Computed values

We ran GGA-PBEsol on BaGa4Al3 (space group P4/mmm) and found that its density of states within about 0.2 eV of the Fermi level is 0.288 states/eV per atom, its shear modulus (Hill average) is 35.68 GPa, its Young's modulus (Hill average) is 88.93 GPa, its elastic constant C11 is 95.96 GPa, its elastic constant C12 is 42.61 GPa and its elastic constant C13 is 30.46 GPa.

We ran AM05 on CaMg2Hg2 (space group I4/mmm) and found that its density of states within about 0.2 eV of the Fermi level is 0.512 states/eV per atom.

We ran PBEsol+U on EuAg2Zn2 (space group I4/mmm) and found that its density of states within about 0.2 eV of the Fermi level is 0.495 states/eV per atom, its spin polarisation near the Fermi level is 6.06 % and its largest spin moment on one atom is 6.745 μB.

We ran revTPSS on WMoSn (space group I4/mmm) (-1% biaxial strain in the (001) plane) and found that its density of states within about 0.2 eV of the Fermi level is 0.329 states/eV per atom.

When ordered In0.5Al1.5NAs (space group P3m1) (applied [1-100]–[11-20] shear of +2.4%) is calculated with revTPSS, the density of states within about 0.2 eV of the Fermi level is 0.069 states/eV per atom.

We ran WC on Pd2Cd3 (space group P-3m1) and found that its density of states within about 0.2 eV of the Fermi level is 0.381 states/eV per atom.

We ran AM05 on MoP2 (space group C2/m) ((001) plane strained biaxially by +1.5%) and found that its density of states within about 0.2 eV of the Fermi level is 0.283 states/eV per atom.

When V2Mn (space group I4/mmm) ((110) plane strained biaxially by -1.5%, remaining dimensions unchanged) is calculated with HISS, the density of states within about 0.2 eV of the Fermi level is 0.340 states/eV per atom, the mean Fermi velocity is 5.934 10⁵ m/s, the energy relative to the unstrained cell is 10.25 meV/atom and the mean in-plane stress, positive in tension is -9.607 GPa.

When LaYPt2 (space group Amm2) is calculated with GGA-PBEsol, the density of states within about 0.2 eV of the Fermi level is 0.655 states/eV per atom, the mean Fermi velocity is 4.855 10⁵ m/s, the shear modulus (Hill average) is 31.14 GPa, the Young's modulus (Hill average) is 84.85 GPa, the Drude plasma energy (mean over directions) is 4.624 eV and the resistivity times mean free path, ρλ (mean over directions) is 12.96 10⁻¹⁶ Ω m².

We ran AM05 on MgY2Ag (space group P4mm) and found that its density of states within about 0.2 eV of the Fermi level is 1.253 states/eV per atom and its mean Fermi velocity is 2.452 10⁵ m/s.

We ran MS-B86bl on YZnGa (space group P6_3mc) (under 4 GPa pressure) and found that its density of states within about 0.2 eV of the Fermi level is 0.173 states/eV per atom.

When VSiGe (space group P3_212) is calculated with GGA-PBEsol, the density of states within about 0.2 eV of the Fermi level is 0.591 states/eV per atom.

When Cu2Te2S (space group C2/m) ((001) plane strained biaxially by +1.5%) is calculated with vdW-DF-cx, the density of states within about 0.2 eV of the Fermi level is 0.462 states/eV per atom, the energy relative to the unstrained cell is 1.155 meV/atom and the mean in-plane stress, positive in tension is 0.368 GPa.

When Al4Se3S2 (space group C2/m) (same cell size and shape as In4Se3S2) is calculated with BEEF-vdW, the density of states within about 0.2 eV of the Fermi level is 0.309 states/eV per atom.

We ran r²SCAN+D3(BJ)-ATM on beta-MoGe2 (space group I4/mmm) (applied [001]–[100] shear of +1.5%) and found that its density of states within about 0.2 eV of the Fermi level is 0.153 states/eV per atom, its mean Fermi velocity is 4.310 10⁵ m/s, its energy relative to the unstrained cell is 1.763 meV/atom and its shear stress is 2.518 GPa.

We ran DFT-LDA on Ag2B (space group P-3m1) and found that its density of states within about 0.2 eV of the Fermi level is 0.258 states/eV per atom.

We ran AM05 on AlB3As4 (space group R3m) and found that its density of states within about 0.2 eV of the Fermi level is 0.081 states/eV per atom.

When Ta2C (space group Pnnm) is calculated with GGA-PBEsol, the density of states within about 0.2 eV of the Fermi level is 0.289 states/eV per atom, the Drude plasma energy (mean over directions) is 3.384 eV and the resistivity times mean free path, ρλ (mean over directions) is 20.97 10⁻¹⁶ Ω m².

We ran r²SCAN-L on ScCuSi (space group P6_3/mmc) ((0001) plane strained biaxially by -1.6%) and found that its density of states within about 0.2 eV of the Fermi level is 0.439 states/eV per atom, its energy relative to the unstrained cell is 5.215 meV/atom and its mean in-plane stress, positive in tension is -3.666 GPa.

When In4AlAs2Bi3 (space group Imm2) is calculated with AM05, the density of states within about 0.2 eV of the Fermi level is 0.064 states/eV per atom.

When Y3Zr (space group Pm-3m) is calculated with r2SCAN meta-GGA, the density of states within about 0.2 eV of the Fermi level is 1.423 states/eV per atom, the mean Fermi velocity is 2.639 10⁵ m/s, the Drude plasma energy (mean over directions) is 3.098 eV and the resistivity times mean free path, ρλ (mean over directions) is 15.49 10⁻¹⁶ Ω m².

We ran r²SCAN+rVV10 on L10 TiAl and found that its density of states within about 0.2 eV of the Fermi level is 0.804 states/eV per atom and its mean Fermi velocity is 4.055 10⁵ m/s.

When AlSb (space group P63/mmc) (+2% biaxial strain in the (0001) plane) is calculated with r2SCAN meta-GGA, the density of states within about 0.2 eV of the Fermi level is 0.320 states/eV per atom, the mean Fermi velocity is 8.422 10⁵ m/s and the mean in-plane stress, positive in tension is 1.449 GPa.

When 1T-SiTe2 (space group P-3m1) is calculated with r²SCAN+rVV10, the density of states within about 0.2 eV of the Fermi level is 0.403 states/eV per atom and the mean Fermi velocity is 5.201 10⁵ m/s.